Simulation summary

r²SCAN predicts that Hf2ON2 [P1, #1] has a binding energy per atom relative to free atoms (SOC included) of 7.35 eV per atom.

r²SCAN predicts that Ru-99 Mossbauer data on Ba4TiRu3O12 [R-3m, #166] has a mean IS (vs. metallic Ru) of -0.25 mm/s.

r²SCAN gives Eu-151 Mossbauer data on LiEu2(CN2)Br3 [Fd-3m, #227] an isomeric shift of Eu referred to EuF3 of -13.6 mm/s, a europium nuclear quadrupole coupling e²Qq of -15.32 mm/s, an EFG Vzz (Eu) of -12.2 ×10²¹ V/m² and an EFG asymmetry parameter η at the Eu site of 0.00.

r2SCAN+rVV10 gives NH4Zn(NH3)PO4 [P21/c, #14] an elastic stiffness constant C11 of 60.3 GPa, an elastic stiffness constant C12 of 23.1 GPa, an elastic stiffness constant C13 of 31.7 GPa, an elastic stiffness constant C22 of 63.9 GPa, an elastic stiffness constant C23 of 16.7 GPa and an elastic stiffness constant C33 of 56.5 GPa.

HSE gives Si2(CN2)N2 [Aea2, #41] a calculated minimum direct energy gap of 5.82 eV and a calculated Eg (with SOC) of 5.76 eV.

r2SCAN with spin–orbit coupling predicts that HgAlCl4 [P-1, #2] has a valence-band spin splitting Δv of 0.00 meV, a k-linear spin-splitting coefficient of the valence band of 0.00 eV Å, a SOC-induced conduction-band spin splitting of 0.00 meV and a conduction-band spin-splitting coefficient α of 0.00 eV Å.

r²SCAN gives Ce4PaO10 [I4/mmm] an unscreened plasma frequency of 0.65 eV, a root-mean-square Fermi velocity of 0.59 ×10⁵ m/s, an electrical resistivity times electron MFP of 74.7 ×10⁻¹⁶ Ω m², a lowest plasma frequency ωp of 0.28 eV, an ωp,max of 0.77 eV and a product of resistivity and electron mean free path along the most favourable axis of 52.6 ×10⁻¹⁶ Ω m².

r2SCAN shifted to the HSE06 gap predicts that Na2TlBO3 [Pmmn, #59] has a n∞ of 1.92, a high-frequency dielectric constant of 3.69, a refractive index n (λ = 589 nm) of 1.99, a long-wavelength birefringence of 0.054, a birefringence at a wavelength of 589 nm of 0.067 and an Abbe number Vd of 19.

r2SCAN shifted to the HSE06 gap predicts that Li8TaNb7O24 [R3] has a RI at 589 nm (polarization ⊥ c) of 2.25 and a nc(589 nm) of 2.16.

r²SCAN predicts that ScZrCo [Cm, #8] has an unscreened plasma frequency of 1.88 eV, a root-mean-square Fermi velocity of 1.81 ×10⁵ m/s, an electrical resistivity times electron MFP of 28.8 ×10⁻¹⁶ Ω m², a lowest plasma frequency ωp of 1.34 eV, an ωp,max of 2.47 eV and a product of resistivity and electron mean free path along the most favourable axis of 17.8 ×10⁻¹⁶ Ω m².

r²SCAN gives Y3IrPt2Sn3 [P-62m] a mean atoms-in-molecules (AIM) basin volume for Y of 15.1 Å3, a mean atoms-in-molecules (AIM) basin volume for Ir of 24.2 Å3, a mean atoms-in-molecules (AIM) basin volume for Pt of 28.6 Å3 and a mean atoms-in-molecules (AIM) basin volume for Sn of 22.2 Å3.

r²SCAN predicts that V5W7 [C2/m, #12] has a modulus of rigidity (G) of 91.9 GPa, a Young's modulus of 247 GPa, a negative ratio of transverse to axial strain of 0.34, a crystallographic density Dx of 14.5 g/cm³, a B of 265 GPa and an elastic anisotropy index Aᵁ of 0.37.

HSE predicts that ordered BaSe0.5S0.5 [R-3m, #166] has a calculated minimum direct energy gap of 3.10 eV, a calculated Eg (with SOC) of 2.78 eV and a calculated min. direct gap (incl. SOC) of 2.98 eV.

r²SCAN predicts that CuNi6S8 [R-3, #148] has a formation enthalpy of -0.35 eV per atom.

r²SCAN gives TaNbC [C2/m, #12] a formation enthalpy of -0.64 eV per atom.

r²SCAN gives Ag2CuF4 [C2/m] a ratio of bulk to shear moduli (K/G) of 5.19, a compressional wave velocity of 3.64 km s⁻¹, a shear wave velocity of 1.43 km s⁻¹, an average elastic wave velocity vm of 1.62 km s⁻¹, a θ_Debye of 205 K and a κph,min of 0.66 W/m-K.

r2SCAN+U+rVV10 gives FeP5O15 [P21/m, #11] a formation enthalpy of -2.02 eV per atom.

r²SCAN gives Th2CoNi [P21/m, #11] a mean atoms-in-molecules (AIM) basin volume for Th of 23.6 Å3, a mean atoms-in-molecules (AIM) basin volume for Co of 18.6 Å3 and a mean atoms-in-molecules (AIM) basin volume for Ni of 18.7 Å3.

r²SCAN gives IrPt2Zn8 [Immm, #71] an average volume per atom of 14.4 A^3/atom.

r2SCAN+rVV10 predicts that AgInZrTe3 [P21/m, #11] has an elastic stiffness constant C46 of 0.3 GPa.

r²SCAN predicts that Ag4BrClF2 [Pmmn, #59] has a magnitude of e²qQ/h at the Cl site of 16.4 MHz, a highest zero-field quadrupole resonance frequency of the Cl nuclei of 8.81 MHz, an EFG Vzz (F) of 6.94 ×10²¹ V/m² and an EFG asymmetry parameter η at the F site of 0.07.

r2SCAN+rVV10 shifted to the HSE06 gap predicts that ordered MgTe0.8S0.2 [P3m1, #156] has a n∞ of 2.23, a high-frequency dielectric constant of 4.97, a refractive index n (λ = 589 nm) of 2.35, a long-wavelength birefringence of 0.032, a birefringence at a wavelength of 589 nm of 0.044 and an absorption threshold for vertical transitions at α = 1 μm⁻¹ of 3.13 eV.

r2SCAN+rVV10 predicts that Ag2MgAlTe4 [I-4, #82] has a formation enthalpy of -0.40 eV per atom.

r²SCAN predicts that YPtZn2 [Cmcm, #63] has an EFG Vzz (Y) of 6.50 ×10²¹ V/m², an EFG asymmetry parameter η at the Y site of 0.66, an EFG Vzz (Zn) of 2.55 ×10²¹ V/m², an EFG asymmetry parameter η at the Zn site of 0.78, a magnitude of e²qQ/h at the Zn site of 7.52 MHz and a highest zero-field quadrupole resonance frequency of the Zn nuclei of 2.06 MHz.